Calculated properties

compound  symmetry  theory  result
Hf<sub>4</sub>V<sub>2</sub>In<sub>5</sub>  No. 10  r²SCAN  Hf 5d PDOS at E<sub>F</sub> (states/eV/Hf atom) 0.49; V 3d PDOS at E<sub>F</sub> (states/eV/V atom) 0.54; In 5s PDOS at E<sub>F</sub> (states/eV/In atom) 0.032; In 5p PDOS at E<sub>F</sub> (states/eV/In atom) 0.22
Na₂CrSiO₄(CO₃)  No. 11  r²SCAN+U  average electron effective mass 5.00 mₑ
La<sub>2</sub>Pd<sub>4</sub>Pt<sub>2</sub>Ge  No. 139  r²SCAN  Pt 5d electron count per atom (filled states) 9.0; DOS-weighted average of E − E<sub>F</sub> over occupied Pt 5d states -3.43 eV; Ge 4s electron count per atom (filled states) 1.3; DOS-weighted average of E − E<sub>F</sub> over occupied Ge 4s states -10.02 eV; Ge 4p electron count per atom (filled states) 3.0; DOS-weighted average of E − E<sub>F</sub> over occupied Ge 4p states -3.83 eV
CdP3  Pmmn  r²SCAN  first-neighbor distance r(P–P) 2.19 Å; nearest-neighbour bond length d(Cd–P) 2.57 Å
Li<sub>2</sub>TlMnCl<sub>6</sub>  No. 2  r²SCAN+U+rVV10  net spin moment 0.40 μB per atom
ordered In<sub>1.5</sub>Al<sub>0.5</sub>F<sub>3</sub>  No. 225  HSE06  computed smallest direct gap 3.32 eV; computed electronic band gap E<sub>g</sub> with SOC included 2.98 eV
MgNi<sub>6</sub>As<sub>3</sub>P  No. 187  r²SCAN  reflectance (λ = 450 nm) 42 %; reflectance (λ = 550 nm) 44 %; reflectance (λ = 633 nm) 49 %; reflectance (λ = 650 nm) 50 %
LiLuIn2F6  Fm-3m  r²SCAN shifted to the HSE06 gap  long-wavelength index of refraction 1.87; electronic part of the relative permittivity (ε<sub>el</sub>) 3.49; RI at 589 nm 1.93; Abbe number 18; lowest photon energy with direct absorption coefficient α<sub>dir</sub> ≥ 1 μm⁻¹ 4.20 eV; computed E<sub>onset</sub> − E<sub>g</sub> 0.20 eV